Calculated properties

| compound | case | theory | remark | result |
|---|---|---|---|---|
| isolated neutral Co–W atom pair | lowest electronic state found, spin-unrestricted | scalar-relativistic r2SCAN | - | net number of unpaired electrons at 0.7 Å 5; net number of unpaired electrons at 0.8 Å 3; net number of unpaired electrons at 0.9 Å 3; net number of unpaired electrons at 1 Å 3; net number of unpaired electrons at 1.1 Å 3; net number of unpaired electrons at 1.2 Å 3 |
| isolated neutral Si–W atom pair | lowest electronic state found, spin-unrestricted | scalar-relativistic r2SCAN | - | net number of unpaired electrons at 0.25 Å 0.00; net number of unpaired electrons at 0.3 Å 0.00; net number of unpaired electrons at 0.35 Å 0.00; net number of unpaired electrons at 0.4 Å 0.00; net number of unpaired electrons at 0.5 Å 0.00; net number of unpaired electrons at 0.6 Å 0.00 |
| isolated neutral Al–Zr atom pair | lowest electronic state found, spin-unrestricted | scalar-relativistic ωB97M-V | unlike r2SCAN's | net number of unpaired electrons at 1.1 Å 1 |
| isolated neutral Cu–Tc atom pair | lowest electronic state found, spin-unrestricted | scalar-relativistic r2SCAN | - | net number of unpaired electrons at 1.3 Å 2; net number of unpaired electrons at 1.4 Å 2; net number of unpaired electrons at 1.5 Å 4; net number of unpaired electrons at 1.6 Å 4; net number of unpaired electrons at 1.8 Å 4; net number of unpaired electrons at 2 Å 4 |
| an isolated pair of neutral Sc and Sb atoms | lowest electronic state found, spin-unrestricted | scalar-relativistic r2SCAN | spin-contaminated, so the true ground state's may differ | net number of unpaired electrons at 1.6 Å 0.00; net number of unpaired electrons at 1.8 Å 0.00 |
| an isolated pair of neutral He and Ca atoms | lowest electronic state found, spin-unrestricted | scalar-relativistic r2SCAN | - | net number of unpaired electrons at 3.25 Å 0.00; net number of unpaired electrons at 3.5 Å 0.00; net number of unpaired electrons at 3.75 Å 0.00 |
| isolated neutral O–Cu atom pair | lowest electronic state found, spin-unrestricted | scalar-relativistic r2SCAN | - | net number of unpaired electrons at 1.5 Å 1 |
| isolated neutral Cr–Hf atom pair | lowest electronic state found, spin-unrestricted | scalar-relativistic MP2 | less sure, as one determinant describes the pair poorly; unlike r2SCAN's | net number of unpaired electrons at 1.6 Å 0.00; net number of unpaired electrons at 1.8 Å 0.00 |
| isolated neutral Nb–Ta atom pair | lowest electronic state found, spin-unrestricted | scalar-relativistic CCSD(T) | unlike r2SCAN's | net number of unpaired electrons at 1.6 Å 0.00 |
| isolated neutral He–Sr atom pair | lowest electronic state found, spin-unrestricted | scalar-relativistic r2SCAN | - | net number of unpaired electrons at 0.07 Å 4; net number of unpaired electrons at 0.1 Å 4; net number of unpaired electrons at 0.125 Å 2; net number of unpaired electrons at 0.15 Å 2; net number of unpaired electrons at 0.2 Å 2; net number of unpaired electrons at 0.25 Å 2 |
| isolated neutral N–Zn atom pair | lowest electronic state found, spin-unrestricted | scalar-relativistic Hartree-Fock | unlike r2SCAN's | net number of unpaired electrons at 1.5 Å 3; net number of unpaired electrons at 1.6 Å 3 |
| isolated neutral Ag–In atom pair | lowest electronic state found, spin-unrestricted | scalar-relativistic r2SCAN | - | net number of unpaired electrons at 1.5 Å 2; net number of unpaired electrons at 1.6 Å 0.00; net number of unpaired electrons at 1.8 Å 0.00; net number of unpaired electrons at 2 Å 0.00; net number of unpaired electrons at 2.2 Å 0.00; net number of unpaired electrons at 2.4 Å 0.00 |
| isolated neutral Cs–W atom pair | lowest electronic state found, spin-unrestricted | scalar-relativistic r2SCAN | - | net number of unpaired electrons at 0.4 Å 1; net number of unpaired electrons at 0.45 Å 1; net number of unpaired electrons at 0.5 Å 1; net number of unpaired electrons at 0.6 Å 1; net number of unpaired electrons at 0.7 Å 3; net number of unpaired electrons at 0.8 Å 1 |
| isolated neutral N–Ta atom pair | lowest electronic state found, spin-unrestricted | scalar-relativistic r2SCAN | - | net number of unpaired electrons at 0.2 Å 0.00; net number of unpaired electrons at 0.25 Å 0.00; net number of unpaired electrons at 0.3 Å 0.00; net number of unpaired electrons at 0.35 Å 0.00; net number of unpaired electrons at 0.4 Å 0.00; net number of unpaired electrons at 0.45 Å 0.00 |
| an isolated pair of neutral Be and Al atoms | lowest electronic state found, spin-unrestricted | scalar-relativistic r2SCAN | spin-contaminated, so the true ground state's may differ | net number of unpaired electrons at 2 Å 1; net number of unpaired electrons at 2.2 Å 1 |
| an isolated pair of neutral Re and Pb atoms | lowest electronic state found, spin-unrestricted | scalar-relativistic Hartree-Fock | unlike r2SCAN's | net number of unpaired electrons at 1.6 Å 5 |